Calculated properties

Formula; Symmetry; System; Functional; Remark; Result
4H-carborundum; #186; Nb atom occupying a Si lattice site, 4H polytype, quasi-cubic (k) Si site, charge +1, no free-carrier scattering, averaged over directions; r2SCAN + T-matrix and Boltzmann transport; "this method missed its lab check on dopants that give free carriers; the defect's scattering is probably a little low"; "threshold defect concentration (lowering the lattice thermal conductivity at 300 K by 10%) 1.9e+18 cm⁻³; threshold defect concentration (lowering the lattice thermal conductivity at 300 K by 50%) 5.1e+19 cm⁻³"
gaseous Ru(OH)2; -; name: dihydroxoruthenium; ωB97X-D3(BJ); -; "Hirshfeld charge on the Ru atom 0.56 e; Hirshfeld charge on each hydroxo ligand -0.28 e; Hirshfeld spin population on the Ru atom 3.48; Hirshfeld spin population on each hydroxo ligand 0.26"
gas-phase dissociation YH(OMe)2 → Y(OMe)2 + H; -; -; CCSD(T)//ωB97X-D3(BJ); not checked against measurements; bond dissociation energy at 0 K 2.93 eV
gas-phase dissociation TaCl5(SMe2)⁻ → TaCl4(SMe2)⁻ + Cl; -; -; ωB97M-V//ωB97X-D3(BJ); not checked against measurements; dissociation energy at 0 K 4.24 eV
boron adatom on the silicon-terminated CoSi2(111) surface; -; -; rev-vdW-DF2; this method missed its lab check; formation energy (against BH3(g) and H2(g)) -0.17 eV
Cs–Bi pair (neutral atoms, isolated); -; lowest electronic state found, head-on collision, by centre-of-mass energy; scalar-relativistic CCSD(T); "not checked against measurements; lacks spin-orbit coupling, which matters here"; "distance of closest approach (at 1 eV) 2.629 Å; distance of closest approach (at 3 eV) 2.352 Å; distance of closest approach (at 10 eV) 2.026 Å; distance of closest approach (at 30 eV) 1.712 Å; distance of closest approach (at 100 eV) 1.364 Å"
bare TiN(100) surface; -; O atom (bonded to C and Al, and to Ti of the surface) of intact adsorbed AlMe2(OiPr), coverage 0.86 per nm²; r2SCAN on r2SCAN+rVV10 geometries; the hole is probably overscreened in this small cell; "Bader charge of O (with the core hole, counting its charge) -0.81 e; adsorbate's gain of Bader electrons with the core hole (which overstates the charge transfer) 0.33"
gas-phase reaction GeH3(OtBu) → GeH2 + tBuOH; -; -; transition-state theory on CCSD(T)//PBE0-D3(BJ); not checked against measurements; "log10 of the high-pressure rate constant in s⁻¹ (200 °C) -12.4; log10 of the high-pressure rate constant in s⁻¹ (300 °C) -7.9; log10 of the high-pressure rate constant in s⁻¹ (400 °C) -4.7"
In-Ga-Zn oxide (amorphous, 1:3:2 metal atomic ratio); -; "Ga atom (bonded to 4 O; 3.80 Å from the defect) at interstitial H (charge +1; as a hydroxyl; nearest metals Zn at 2.4 Å, In at 2.4 Å, Zn at 2.5 Å, Zn at 2.7 Å and Zn at 2.7 Å)"; LAK on r2SCAN geometries; "such values missed their lab check; a learned potential made the glass"; quadrupole coupling C_Q of ⁷¹Ga 5.8 MHz
hexagonal lanthanum sesquioxide; -; pair made of a La vacancy and an O vacancy, charge -2, spin 1/2, on the O site with 4 La at a mean 2.39 Å, about Cs symmetry, nucleus: O with 6 La at 2.65 to 2.88 Å, 5.11 Å from the atom with the most spin; DD-PBE0 on HSE06 geometries; -; "isotropic ¹⁷O hyperfine coupling a -3.24 MHz; axial ¹⁷O hyperfine coupling b (A∥ = a + 2b) -1.31 MHz; quadrupole coupling eQVzz/h of ¹⁷O 0.84 MHz; net spin on the atom (in its Voronoi cell) 0.034 electrons"
Nb on W's site beside N on S's site in free-standing monolayer 2H-WS2; -; -; rev-vdW-DF2; "a lower bound, as the guest's own compounds aren't counted; not checked against measurements"; "formation energy when neutral (W-rich, with Nb from bcc Nb and N from N2 gas) -0.46 eV; formation energy when neutral (S-rich, with Nb from bcc Nb and N from N2 gas) -1.71 eV"
polar Pca2₁ phase of Hf0.5Zr0.5O2 with 3.12 cat.% Y and H on 1.56% of anion sites; -; stress-free, one quasi-random Zr16Hf15YO63H cell, single domain, axis 1 the long one and 3 along the polarization as counted from fluorite; DFT (PBEsol); not checked against measurements; "piezoelectric constant d33 -2.3 pm/V; piezoelectric constant d31 -2.2 pm/V; piezoelectric constant d32 -2.5 pm/V; piezoelectric constant d15 -2.6 pm/V; piezoelectric constant d24 8.4 pm/V; piezoelectric constant d33,f of a clamped film (along c) -3.80 pm/V"